First-principles data

According to DFT-r2SCAN, C on Si's site next to interstitial H in 3C-SiC in F-43m (3C polytype, charge 0, C3v symmetry, local vibrational mode: the 4th highest of 5, mostly of atoms other than the defect's H and C, in a phonon gap) has a max. E_kin(atom)/E_kin(mode) among the 3 C atoms at 1.58 Å from the defect C of 0.28, a mode kinetic energy fraction on the 2nd largest contributor of the 3 C neighbors 1.58 Å from the defect's C of 0.26 and a fraction of the mode's kinetic energy on one C atom 1.58 Å from the defect C (3rd largest among 3 such atoms) of 0.24.
At the DFT-r2SCAN level, the N_i–Al_Ga pair in hexagonal GaN (charge 0, C1 symmetry, local vibrational mode: the 6th highest of 6, in a phonon gap) shows a proportion of the vibrational mode's kinetic energy localised on the aluminum of the defect of 0.31, a proportion of the vibrational mode's kinetic energy localised on the nitrogen of the defect of 0.18, a fraction of the mode's kinetic energy on one N atom 1.37 Å from the defect N atom of 0.12, a fractional contribution to the kinetic energy of the mode from one nitrogen atom located 1.90 Å from the defect aluminum of 0.04, a fractional contribution of a nearby gallium atom to the kinetic energy of the mode (greater of 2 such contributions) of 0.04 and a mode kinetic energy fraction on the smaller contributor of 2 nearby Ga atoms of 0.02.
At the DFT-r2SCAN level, Ca on Hf's site next to N on O's site in monoclinic HfO2 in P21/c (charge +3, at a 3-fold site of O, C1 symmetry, local vibrational mode: the 2nd highest of 2) (remark: the structure may be metastable in r2SCAN; may lie within the host's longitudinal optical band) shows a proportion of the vibrational mode's kinetic energy localised on the nitrogen of the defect of 0.60, a fractional contribution to the kinetic energy of the mode from one oxygen atom located 1.39 Å from the defect nitrogen of 0.19, a fractional contribution to the kinetic energy of the mode from one oxygen atom located 1.42 Å from the defect nitrogen of 0.11 and a fractional contribution to the kinetic energy of the mode from one oxygen atom located 1.46 Å from the defect nitrogen of 0.03.
According to DFT-r2SCAN, the P_In–Be_In pair in zinc-blende InP in F-43m (charge +1, Cs symmetry, local vibrational mode: the 12th highest of 14 found about its light atoms, in a phonon gap) (remark: further local modes may be missing; the cell may be too small) has a proportion of the vibrational mode's kinetic energy localised on the beryllium of the defect of 0.44, a fraction of the mode's kinetic energy on a P atom 2.29 Å from the defect's Be atom of 0.17, a kinetic energy distribution (KED) fraction for one indium atom in the vicinity of the defect of 0.08, a modal kinetic energy fraction (one P at 2.28 Å from the defect P) of 0.03, a modal kinetic energy fraction (one P at 2.29 Å from the defect P) of 0.02 and a fraction of the mode's kinetic energy on a P atom 2.22 Å from the defect's Be atom (larger fraction of 2 such atoms) of 0.02.
At the DFT-r2SCAN level, the V_O–Al_La pair in hexagonal La2O3 (charge +2, at a 6-fold site of O, 4-fold site of O and a 4-fold site of O, C1 symmetry, local vibrational mode: the highest of 4) shows a fractional contribution to the kinetic energy of the mode from one oxygen atom located 1.81 Å from the defect aluminum of 0.42, a proportion of the vibrational mode's kinetic energy localised on the aluminum of the defect of 0.28, a fractional contribution to the kinetic energy of the mode from one oxygen atom located 1.82 Å from the defect aluminum of 0.22 and a tilt of the defect Al atom's oscillation direction away from the c-axis of 38 °.
At the DFT-r2SCAN level, N on O's site next to a vacancy of O in HfSiO4 in I41/amd (charge +2, Cs symmetry, local vibrational mode: the only one, mainly a stretch of Si-N, in a phonon gap) shows a proportion of the vibrational mode's kinetic energy localised on the nitrogen of the defect of 0.67, a fraction of the mode's kinetic energy on a Si atom 1.76 Å from the defect's N atom of 0.22 and a tilt of the defect N atom's oscillation direction away from the c-axis of 62 °.
According to DFT-r2SCAN, C on O's site next to Si on Hf's site in HfZrO4 in Pc (polar orthorhombic phase, Hf and Zr in alternate (001) planes, charge -2, at a 4-fold site of O, C1 symmetry, local vibrational mode: the highest of 3) (remark: the structure may be metastable in r2SCAN) has a proportion of the vibrational mode's kinetic energy localised on the carbon of the defect of 0.66, a fractional contribution to the kinetic energy of the mode from one oxygen atom located 1.70 Å from the defect silicon of 0.17 and a proportion of the vibrational mode's kinetic energy localised on the silicon of the defect of 0.13.
At the DFT-r2SCAN level, the Te_As–C_As pair in zinc-blende AlAs in F-43m (charge 0, Cs symmetry, local vibrational mode: the 11th highest of 13 found about its light atoms, mostly of atoms other than the defect's C, in a phonon gap) (remark: further local modes may be missing) shows a fraction of the mode's kinetic energy on an Al atom 2.03 Å from the defect's C (largest fraction among 3 such atoms) of 0.23, a fraction of the mode's kinetic energy on an Al atom 2.03 Å from the defect's C (2nd largest fraction among 3 such atoms) of 0.20, a proportion of the vibrational mode's kinetic energy localised on the carbon of the defect of 0.10, a fractional contribution of a nearby arsenic atom to the kinetic energy of the mode (greater of 2 such contributions) of 0.08, a mode kinetic energy fraction on the smaller contributor of 2 nearby As atoms of 0.07 and a fraction of the mode's kinetic energy on an Al atom 2.03 Å from the defect's C (3rd largest fraction among 3 such atoms) of 0.07.
At the DFT-r2SCAN level, interstitial H next to interstitial H in zinc-blende CdTe in F-43m (charge 0, D2d symmetry, local vibrational mode: the highest of 5, mainly a stretch of H-H) shows a fractional contribution of one of the defect's two hydrogen atoms to the kinetic energy of the mode of 0.50, a mode kinetic energy fraction on the second of the defect's two H atoms of 0.50 and a displacement angle θ relative to ⟨100⟩ (other H of the two in the defect) of 2 °.
According to DFT-r2SCAN, the H_i–V_W pair in tungstenite (WS2) in P63/mmc (2H polytype, at the measured lattice, charge -1, Cs symmetry, local vibrational mode: the 2nd highest of 3, a bend or wag of H across its bond to S) (remark: the ground state's spin is unsure) has a proportion of the vibrational mode's kinetic energy localised on the hydrogen of the defect of 0.96, a fractional contribution to the kinetic energy of the mode from one sulfur atom located 1.35 Å from the defect hydrogen of 0.03 and a tilt of the defect H atom's oscillation direction away from the c-axis of 46 °.
According to DFT-r2SCAN, the Sn_Ga–N_As pair in zinc-blende GaAs (charge 0, C3v symmetry, local vibrational mode: the 2nd highest of 2) (remark: less sure, as it changed much with one k-point; may lie within the host's longitudinal optical band) has a proportion of the vibrational mode's kinetic energy localised on the nitrogen of the defect of 0.64, a fraction of the mode's kinetic energy on a Ga atom 2.03 Å from the defect's N atom (largest fraction among 3 such atoms) of 0.05, a 2nd largest fractional contribution to the mode kinetic energy among the 3 Ga neighbours 2.03 Å away from the N of the defect of 0.05, a 3rd largest fractional contribution to the mode kinetic energy among the 3 Ga neighbors 2.03 Å away from the N of the defect of 0.05 and an angle of the mode eigenvector to a ⟨111⟩ axis at the defect's nitrogen atom of 0 °.